{"compound": "orthorhombic Zn₄PtFeMn₂", "space_group": "Pmmm", "method": "DFT (PBE)", "D(E) averaged from about 0.2 eV below to about 0.2 eV above E_F [states/eV per atom]": 0.618, "spin polarization around the Fermi energy [%]": -49.22, "highest spin magnetic moment among all atomic sites [μ_B]": 3.087}
{"compound": "ZrTe", "space_group": "P-6m2", "method": "DFT (LDA)", "remark": "doubtful", "D(E) averaged from about 0.2 eV below to about 0.2 eV above E_F [states/eV per atom]": 0.145}
{"compound": "tetragonal ZnPtTaZr", "space_group": "P4mm", "method": "rev-vdW-DF2", "D(E) averaged from about 0.2 eV below to about 0.2 eV above E_F [states/eV per atom]": 0.905, "⟨v_F⟩ [10⁵ m/s]": 3.848}
{"compound": "orthorhombic PtSr₂O₂S₂", "space_group": "Imm2", "method": "DFT (PBE)", "remark": "doubtful", "D(E) averaged from about 0.2 eV below to about 0.2 eV above E_F [states/eV per atom]": 0.129}
{"compound": "Si-II", "method": "DFT (LDA)", "D(E) averaged from about 0.2 eV below to about 0.2 eV above E_F [states/eV per atom]": 0.350, "⟨v_F⟩ [10⁵ m/s]": 12.61}
{"compound": "hexagonal PbZr₂O₃", "space_group": "P6̄m2", "system": "at 3 GPa", "method": "DFT (PBE)", "D(E) averaged from about 0.2 eV below to about 0.2 eV above E_F [states/eV per atom]": 0.513}
{"compound": "orthorhombic NiCuRu₂", "space_group": "Pmmm", "system": "+3% biaxial strain in the (001) plane", "method": "LAK", "D(E) averaged from about 0.2 eV below to about 0.2 eV above E_F [states/eV per atom]": 0.942, "⟨v_F⟩ [10⁵ m/s]": 3.813}
{"compound": "tetragonal NiCoMoSi₆", "space_group": "I4mm", "method": "DFT (PBE)", "D(E) averaged from about 0.2 eV below to about 0.2 eV above E_F [states/eV per atom]": 0.338}
{"compound": "orthorhombic CdNa", "space_group": "Pmmn", "method": "PBE+D3", "D(E) averaged from about 0.2 eV below to about 0.2 eV above E_F [states/eV per atom]": 0.389}
{"compound": "FeCoMnNi", "space_group": "Pmmm", "system": "+2% uniaxial strain along [100]", "method": "DFT (LDA)", "D(E) averaged from about 0.2 eV below to about 0.2 eV above E_F [states/eV per atom]": 1.520, "⟨v_F⟩ [10⁵ m/s]": 2.343, "spin polarization around the Fermi energy [%]": 38.43, "highest spin magnetic moment among all atomic sites [μ_B]": 1.636}
{"compound": "hexagonal VBC", "space_group": "P6̄m2", "system": "+1.2% biaxial strain in the (11-20) plane", "method": "DFT (r2SCAN)", "D(E) averaged from about 0.2 eV below to about 0.2 eV above E_F [states/eV per atom]": 0.568, "⟨v_F⟩ [10⁵ m/s]": 4.268}
{"compound": "tetragonal TiMoCN", "space_group": "P4/mmm", "method": "PW91", "D(E) averaged from about 0.2 eV below to about 0.2 eV above E_F [states/eV per atom]": 0.498, "⟨v_F⟩ [10⁵ m/s]": 6.241}
{"compound": "PbZnTe2", "space_group": "R-3m", "method": "DFT (PBE)", "D(E) averaged from about 0.2 eV below to about 0.2 eV above E_F [states/eV per atom]": 0.209, "⟨v_F⟩ [10⁵ m/s]": 5.912, "Hill-averaged shear modulus G_H [GPa]": 16.92, "Young's modulus E in the Hill approximation [GPa]": 45.16, "elastic constant C11 [GPa]": 63.78, "elastic constant C12 [GPa]": 37.00}
{"compound": "orthorhombic CSi₂", "space_group": "Imma", "method": "DFT (PBEsol)", "D(E) averaged from about 0.2 eV below to about 0.2 eV above E_F [states/eV per atom]": 0.292}
{"compound": "cubic NbPbO₃", "space_group": "Pm3̄m", "method": "DFT (PBE)", "D(E) averaged from about 0.2 eV below to about 0.2 eV above E_F [states/eV per atom]": 0.392}
{"compound": "rhombohedral ordered Hf₀.₆Zr₀.₄N", "space_group": "R3̄m", "system": "-2% uniaxial strain along [1-100]", "method": "DFT (PBEsol)", "D(E) averaged from about 0.2 eV below to about 0.2 eV above E_F [states/eV per atom]": 0.317, "strain energy E_s [meV per atom]": 5.282, "uniaxial stress (+ tensile, − compressive) [GPa]": -7.460}
{"compound": "cubic AlRu", "space_group": "Pm3̄m", "system": "on the lattice of NiAl", "method": "DFT (PBE)", "D(E) averaged from about 0.2 eV below to about 0.2 eV above E_F [states/eV per atom]": 0.678}
{"compound": "orthorhombic WNb", "space_group": "Cmmm", "method": "optB88-vdW", "D(E) averaged from about 0.2 eV below to about 0.2 eV above E_F [states/eV per atom]": 0.612, "⟨v_F⟩ [10⁵ m/s]": 7.703}
{"compound": "hexagonal CrNbN₂", "space_group": "P6̄m2", "method": "DFT (r2SCAN)", "D(E) averaged from about 0.2 eV below to about 0.2 eV above E_F [states/eV per atom]": 0.558, "⟨v_F⟩ [10⁵ m/s]": 2.015, "spin polarization around the Fermi energy [%]": 82.88, "highest spin magnetic moment among all atomic sites [μ_B]": 1.035}
{"compound": "orthorhombic Ga₄CuRu", "space_group": "Pmmm", "system": "+0.75% biaxial strain in the (001) plane", "method": "DFT (LDA)", "D(E) averaged from about 0.2 eV below to about 0.2 eV above E_F [states/eV per atom]": 0.356, "strain energy E_s [meV per atom]": 0.884, "mean biaxial stress (tension positive) [GPa]": 1.358}
{"compound": "NiAs-type MoN", "space_group": "P63/mmc", "system": "+2.25% shear strain between [1-100] and [11-20]", "method": "PW91", "D(E) averaged from about 0.2 eV below to about 0.2 eV above E_F [states/eV per atom]": 0.496, "⟨v_F⟩ [10⁵ m/s]": 6.720, "strain energy E_s [meV per atom]": 3.155, "shear stress σ_s [GPa]": 4.387}
{"compound": "trigonal PtRhRu₂", "space_group": "P3m1", "method": "DFT (PBEsol)", "D(E) averaged from about 0.2 eV below to about 0.2 eV above E_F [states/eV per atom]": 1.229}
{"compound": "WC-type VN", "space_group": "P-6m2", "method": "PW91", "remark": "doubtful", "D(E) averaged from about 0.2 eV below to about 0.2 eV above E_F [states/eV per atom]": 0.156}
{"compound": "orthorhombic Al₅Ta₃", "space_group": "Pmmm", "system": "+1.2% biaxial strain in the (010) plane", "method": "LAK", "D(E) averaged from about 0.2 eV below to about 0.2 eV above E_F [states/eV per atom]": 0.418}
{"compound": "tetragonal TaTiC₂", "space_group": "P4/mmm", "method": "DFT (r2SCAN)", "D(E) averaged from about 0.2 eV below to about 0.2 eV above E_F [states/eV per atom]": 0.282, "⟨v_F⟩ [10⁵ m/s]": 7.272}
{"compound": "trigonal TiHf₂Se₆", "space_group": "P3̄m1", "method": "DFT (LDA)", "remark": "doubtful", "D(E) averaged from about 0.2 eV below to about 0.2 eV above E_F [states/eV per atom]": 0.157}
{"compound": "cubic Heusler Mn3Ge", "space_group": "Fm-3m", "method": "AM05", "remark": "doubtful", "D(E) averaged from about 0.2 eV below to about 0.2 eV above E_F [states/eV per atom]": 0.865, "⟨v_F⟩ [10⁵ m/s]": 1.817, "spin polarization around the Fermi energy [%]": 78.78, "highest spin magnetic moment among all atomic sites [μ_B]": 2.354, "lab value": "Mn3Ge (D0_19, P63/mmc): ordered moment 2.4 μB (for Mn, 77 K, composition Mn3.4Ge)"}
{"compound": "tetragonal Sc₂AgNaTe₂Se₂", "space_group": "P4/mmm", "method": "DFT (PBEsol)", "D(E) averaged from about 0.2 eV below to about 0.2 eV above E_F [states/eV per atom]": 0.263}
{"compound": "hexagonal ZrN", "space_group": "P6₃/mmc", "method": "DFT (PBE)", "D(E) averaged from about 0.2 eV below to about 0.2 eV above E_F [states/eV per atom]": 0.344, "⟨v_F⟩ [10⁵ m/s]": 5.677}
{"compound": "Cu2NiSn", "space_group": "Amm2", "system": "+1% biaxial strain in the (001) plane", "method": "DFT (PBE)", "D(E) averaged from about 0.2 eV below to about 0.2 eV above E_F [states/eV per atom]": 0.431}
{"compound": "Cd2CrGe2", "space_group": "Imm2", "system": "on the lattice of Hg2CrGe2", "method": "BLYP", "D(E) averaged from about 0.2 eV below to about 0.2 eV above E_F [states/eV per atom]": 0.389, "spin polarization around the Fermi energy [%]": 13.71, "highest spin magnetic moment among all atomic sites [μ_B]": 4.018}
{"compound": "tetragonal Nb₂PbSrO₆", "space_group": "P4/mmm", "system": "+2% uniaxial strain along [001], other dimensions held", "method": "DFT (PBE)", "D(E) averaged from about 0.2 eV below to about 0.2 eV above E_F [states/eV per atom]": 0.330, "strain energy E_s [meV per atom]": 4.124, "uniaxial stress (+ tensile, − compressive) [GPa]": 5.413}